Simulation summary

Ba4BiO12Sn3 [Im-3m, no. 229] / DFT-r2SCAN / D(E_F) with spin-orbit interaction 0.14 per eV per atom